Computed values

Task: estimate the r2SCAN+rVV10 result for the reaction Hf(MeCp)2Me(OMe) → Hf(MeCp)2(OMe)* + Me* (Hf(MeCp)2Me(OMe) = methoxo(methyl)bis(methylcyclopentadienyl)hafnium) at a full inhibitor layer of ethanol (bound by EtOH → C2H5O* + ½ H2; 5.7 per nm²) on clean Ru(0001) (lateral cell area: 1.57 nm²) (remark: an unconfirmed saddle; the inhibitors move aside, over an unknown barrier).
Answer: Hf–C distance between the reacting atoms in the transition state 3.09 Å and C–Ru distance between the reacting atoms in the transition state 3.19 Å

Q: What does r2SCAN give for an ordered alloy formed by replacing 1 out of every 6 Al atoms with Ga in aluminum nitride AlN (space group P6₃mc) (wurtzite phase, neutral Al₅GaN₆ cell with P31m symmetry, under uniaxial tensile stress in the [0001] direction)?
A: The smallest gallium–nitrogen separation at maximum stress between atoms that were neighbours at zero strain is 1.95 Å, the largest separation of initially neighbouring gallium and nitrogen atoms at the highest stress reached is 2.33 Å, the smallest aluminum–nitrogen separation at maximum stress between atoms that were neighbours at zero strain is 1.88 Å and the largest separation of initially neighbouring aluminum and nitrogen atoms at the highest stress reached is 2.17 Å.